{"formula": "AlBiCl6", "sg": "P312", "xc": "rVV10", "hole conductivity effective mass (directional harmonic mean) [m_e]": 2.245, "G_Hill [GPa]": 5.16, "aggregate Young's modulus Y (VRH) [GPa]": 13.88, "elastic constant C11 [GPa]": 35.43, "elastic constant C12 [GPa]": 19.26}
{"formula": "IrCo2Al3", "sg": "Cmmm", "xc": "GGA-PBEsol", "lowest optical-branch frequency at the BZ center (negative for an imaginary mode) [1/cm]": 129.9, "electron-phonon coupling constant λ": 0.083, "electron MFP at 300 K [nm]": 55.50}
{"formula": "Cd3In2GaSb3S3", "sg": "Cm", "xc": "GGA-PBEsol", "G_Hill [GPa]": 20.31, "aggregate Young's modulus Y (VRH) [GPa]": 53.63, "highest Gamma-point phonon wavenumber of the calculated cell [1/cm]": 295.9, "mixing energy relative to CdGaSbS and CdInSbS in the R3m structure [meV per atom]": -0.888, "νH": 0.320, "longitudinal sound speed in the polycrystalline material [km/s]": 3.806}
{"formula": "HfPdCuIn", "sg": "F-43m", "case": "+4.5% biaxial strain in the (110) plane, other dimensions held", "xc": "HSE03", "remark": "without LO-TO splitting", "highest Γ-point phonon frequency [1/cm]": 140}
{"formula": "ZnHfN2", "sg": "I-42d", "case": "+2.4% biaxial strain in the (001) plane", "xc": "PET-MAD-S 1.6 (machine-learned potential)", "strain-induced change in total energy [meV per atom]": 6.899, "avg. in-plane stress (+ = tension) [GPa]": 3.340}
{"formula": "W2Cu3Zn", "sg": "P4/mmm", "xc": "optB86b-vdW", "electronic density of states near the Fermi level (within about 0.2 eV) [states/eV per atom]": 0.514}
{"formula": "HfAuAl", "sg": "F-43m", "xc": "GGA-PBEsol", "formation energy per atom [eV/atom]": -0.55}
{"formula": "SrBa3S4", "sg": "R-3m", "xc": "r²SCAN", "electron effective mass m* [m_e]": 0.45}